Q: What does optB86b-vdW give for a parallel bilayer of WSe2 sliding from AbA BcB to AbA CaC stacking (at -4% biaxial strain, sites lettered from the bottom, anions in capitals) (remark: not checked against measurements)?
A: The lattice constant (fixed at the lone layer's with this strain) is 3.165 Å, the change in the electrostatic potential step (vacuum above minus below) is 69.6 mV, the switchable 2D polarization (half the magnitude of the change in the vertical dipole per area) is 0.308 pC/m, the 2D elastic constant C11 of one layer is 173.2 N/m and the 2D elastic constant C12 of one layer is 30.3 N/m.

Q: What does r2SCAN+rVV10 give for a 5-layer stack of MoS2 in AbA CaC AcA CaC AcA stacking (sites lettered from the bottom, anions in capitals)?
A: The lattice constant (fixed at the lone layer's) is 3.171 Å.

Q: What does DFT-LDA give for a 5-layer stack of BN in Ab Bc Ab Ca Ab stacking (sites lettered from the bottom, anions in capitals) (remark: not checked against measurements)?
A: The lattice constant (fixed at the lone layer's) is 2.489 Å, the electrostatic potential step (vacuum above minus below) is 3.6 mV and the out-of-plane 2D polarization (positive upward) is 0.032 pC/m.

Task: estimate the DFT-LDA result for few-layer WS₂ (N = 3) in the AbA BaB AbA configuration (sites lettered from the bottom, anions in capitals) (remark: not checked against measurements).
Answer: lattice constant (fixed at the lone layer's) 3.131 Å, electrostatic potential step (vacuum above minus below) 0.0 mV and out-of-plane 2D polarization (positive upward) 0.000 pC/m

Q: What does rev-vdW-DF2 give for a parallel InSe homobilayer undergoing a sliding-induced stacking transition from AbbA BccB to AbbA CaaC (under a vertical pressure of 8 GPa, sites lettered from the bottom, anions in capitals) (remark: not checked against measurements)?
A: The lattice constant (fixed at the lone layer's) is 4.035 Å, the change in the electrostatic potential step (vacuum above minus below) is 11.5 mV, the switchable 2D polarization (half the magnitude of the change in the vertical dipole per area) is 0.051 pC/m, the 2D elastic constant C11 of one layer is 51.9 N/m and the 2D elastic constant C12 of one layer is 13.9 N/m.

Q: What does optB86b-vdW give for monolayer ZrS₂ on monolayer GaSe in parallel alignment, on sliding from AbbA BcA to AbbA CaB registry (sites lettered from the bottom, anions in capitals, strained to a common lattice) (remark: not checked against measurements)?
A: The lattice constant is 3.713 Å, the change in the electrostatic potential step (vacuum above minus below) is 70.8 mV and the switchable 2D polarization (half the magnitude of the change in the vertical dipole per area) is 0.313 pC/m.

Task: estimate the r2SCAN+rVV10 result for a SnS₂ bilayer with antiparallel layers shifting laterally from AbC AcB to AbC BaC stacking order (at +2% biaxial strain, sites lettered from the bottom, anions in capitals) (remark: not checked against measurements).
Answer: lattice constant (fixed at the lone layer's with this strain) 3.728 Å, change in the electrostatic potential step (vacuum above minus below) -22.6 mV, switchable 2D polarization (half the magnitude of the change in the vertical dipole per area) 0.100 pC/m, interlayer binding energy 15.24 meV/Å², sliding barrier 18.70 meV per unit cell and sliding barrier per area 1.554 meV/Å²

Task: estimate the DFT-LDA result for a bilayer of WSSe (Se-W-S from the bottom) on WSe2 sliding from AbA BaB to AbA CbC stacking (sites lettered from the bottom, anions in capitals, strained to a common lattice) (remark: not checked against measurements).
Answer: lattice constant 3.220 Å, change in the electrostatic potential step (vacuum above minus below) 8.0 mV, switchable 2D polarization (half the magnitude of the change in the vertical dipole per area) 0.035 pC/m, sliding barrier (out of AbA BaB stacking) 40.98 meV per unit cell, sliding barrier per area (out of AbA BaB stacking) 4.564 meV/Å² and sliding barrier (out of AbA CbC stacking) 1.00 meV per unit cell

Q: What does r2SCAN+rVV10 give for a bilayer of α-In2Se3-type Ga2Se3 (fourfold side down) sliding from AbBcA BaAcB to AbBcA CbBaC stacking (sites lettered from the bottom, anions in capitals)?
A: The lattice constant (fixed at the lone layer's) is 3.776 Å.

Task: estimate the DFT-LDA result for 3L WSe₂/MoSe₂/WSe₂ (AbA BcB CbC, bottom → top) (sites lettered from the bottom, anions in capitals, strained to a common lattice) (remark: not checked against measurements).
Answer: lattice constant 3.250 Å, electrostatic potential step (vacuum above minus below) -67.6 mV and out-of-plane 2D polarization (positive upward) -0.599 pC/m

Task: estimate the optB86b-vdW result for a stack of α-In2Se3 (fourfold side down), α-In2Se3 (fourfold side up) and α-In2Se3 (fourfold side down) (bottom to top) in AbBcA BaCcB CaAbC stacking (sites lettered from the bottom, anions in capitals) (remark: not checked against measurements).
Answer: lattice constant (fixed at the lone layer's) 4.047 Å, interlayer binding energy (per interface) 19.45 meV/Å², electrostatic potential step (vacuum above minus below) -1156.5 mV and out-of-plane 2D polarization (positive upward) -10.24 pC/m

Q: What does rev-vdW-DF2 give for a 3-layer MoSe₂ structure ordered AbA, CaC, AcA from bottom to top (sites lettered from the bottom, anions in capitals) (remark: not checked against measurements)?
A: The lattice constant (fixed at the lone layer's) is 3.294 Å, the interlayer binding energy (per interface) is 22.77 meV/Å², the electrostatic potential step (vacuum above minus below) is 54.3 mV and the out-of-plane 2D polarization (positive upward) is 0.481 pC/m.

Q: What does rev-vdW-DF2 give for a parallel SnSe₂ (top)/ZrSe₂ (bottom) bilayer along the AbC AbC → AbC BcA sliding path (sites lettered from the bottom, anions in capitals, strained to a common lattice) (remark: not checked against measurements)?
A: The lattice constant is 3.803 Å, the change in the electrostatic potential step (vacuum above minus below) is -54.6 mV and the switchable 2D polarization (half the magnitude of the change in the vertical dipole per area) is 0.242 pC/m.

Q: What does rev-vdW-DF2 give for a bilayer of H-WSTe (S-W-Te from the bottom) on MoSe2 sliding from AbA BcB to AbA CaC stacking (sites lettered from the bottom, anions in capitals, strained to a common lattice) (remark: not checked against measurements)?
A: The lattice constant is 3.320 Å, the change in the electrostatic potential step (vacuum above minus below) is 146.6 mV and the switchable 2D polarization (half the magnitude of the change in the vertical dipole per area) is 0.649 pC/m.

Q: What does DFT-LDA give for a bilayer of GaSe-type Ga2SSe (Se-Ga-Ga-S from the bottom) on H-MoTe2 sliding from AbA BccB to AbA CaaC stacking (sites lettered from the bottom, anions in capitals, strained to a common lattice) (remark: not checked against measurements)?
A: The lattice constant is 3.539 Å, the change in the electrostatic potential step (vacuum above minus below) is 81.8 mV, the switchable 2D polarization (half the magnitude of the change in the vertical dipole per area) is 0.362 pC/m, the sliding barrier (out of AbA BccB stacking) is 22.99 meV per unit cell, the sliding barrier per area (out of AbA BccB stacking) is 2.119 meV/Å² and the sliding barrier (out of AbA CaaC stacking) is 11.59 meV per unit cell.

Task: estimate the rev-vdW-DF2 result for a PtSe₂ bilayer with antiparallel layers shifting laterally from AbC AcB to AbC BaC stacking order (under a vertical pressure of 2 GPa, sites lettered from the bottom, anions in capitals) (remark: not checked against measurements).
Answer: lattice constant (fixed at the lone layer's) 3.713 Å, change in the electrostatic potential step (vacuum above minus below) -214.7 mV, switchable 2D polarization (half the magnitude of the change in the vertical dipole per area) 0.950 pC/m, 2D elastic constant C11 of one layer 71.7 N/m and 2D elastic constant C12 of one layer 19.9 N/m

Q: What does r2SCAN+rVV10 give for a CuInP2S6-type monolayer of CuInP2Se6 (relaxed from a polar start, dipole pointing up) (remark: another form is lower than the polar one)?
A: The lattice constant is 6.416 Å.

Task: estimate the DFT-LDA result for a bilayer of MoSSe (Se-Mo-S from the bottom) on MoSe2 sliding from AbA BaB to AbA CbC stacking (sites lettered from the bottom, anions in capitals, strained to a common lattice) (remark: not checked against measurements).
Answer: lattice constant 3.211 Å, change in the electrostatic potential step (vacuum above minus below) 9.7 mV, switchable 2D polarization (half the magnitude of the change in the vertical dipole per area) 0.043 pC/m, sliding barrier (out of AbA BaB stacking) 39.70 meV per unit cell, sliding barrier per area (out of AbA BaB stacking) 4.445 meV/Å² and sliding barrier (out of AbA CbC stacking) 1.68 meV per unit cell

Q: What does optB86b-vdW give for an antiparallel bilayer of WSi2N4 sliding from AbBcBbA BaAcAaB to AbBcBbA CbBaBbC stacking (sites lettered from the bottom, anions in capitals) (remark: not checked against measurements)?
A: The lattice constant (fixed at the lone layer's) is 2.908 Å.

Task: estimate the optB86b-vdW result for a HfS₂ bilayer with antiparallel layers shifting laterally from AbC AcB to AbC BaC stacking order (at -4% biaxial strain, sites lettered from the bottom, anions in capitals) (remark: not checked against measurements).
Answer: lattice constant (fixed at the lone layer's with this strain) 3.468 Å, change in the electrostatic potential step (vacuum above minus below) -165.1 mV, switchable 2D polarization (half the magnitude of the change in the vertical dipole per area) 0.731 pC/m, 2D elastic constant C11 of one layer 106.6 N/m and 2D elastic constant C12 of one layer 25.8 N/m

Q: What does r2SCAN+rVV10 give for a stack of α-In2Se3-type In2S3 (fourfold side down), α-In2Se3-type In2S3 (fourfold side up) and α-In2Se3-type In2S3 (fourfold side down) (bottom to top) in AbBcA BaCcB CaAbC stacking (sites lettered from the bottom, anions in capitals) (remark: not checked against measurements)?
A: The lattice constant (fixed at the lone layer's) is 3.868 Å, the magnitude of the electrostatic potential step across a lone α-In2Se3-type In2S3 layer on this lattice is 1.64 V, the interlayer binding energy (per interface) is 15.85 meV/Å², the electrostatic potential step (vacuum above minus below) is -1624.2 mV and the out-of-plane 2D polarization (positive upward) is -14.381 pC/m.

Task: estimate the DFT-LDA result for a 3-layer stack of GaSe in AbbA BccB CbbC stacking (sites lettered from the bottom, anions in capitals) (remark: not checked against measurements).
Answer: lattice constant (fixed at the lone layer's) 3.706 Å, electrostatic potential step (vacuum above minus below) -31.1 mV and out-of-plane 2D polarization (positive upward) -0.275 pC/m

Q: What does optB86b-vdW give for a parallel bilayer of ZrSe2 sliding from AbC AbC to AbC BcA stacking (sites lettered from the bottom, anions in capitals) (remark: not checked against measurements)?
A: The lattice constant (fixed at the lone layer's) is 3.763 Å.

Task: estimate the DFT-LDA result for a stack of MoS2, MoS2 and WS2 (bottom to top) in AbA BaB CbC stacking (sites lettered from the bottom, anions in capitals, strained to a common lattice) (remark: not checked against measurements).
Answer: lattice constant 3.124 Å, electrostatic potential step (vacuum above minus below) 123.2 mV and out-of-plane 2D polarization (positive upward) 1.091 pC/m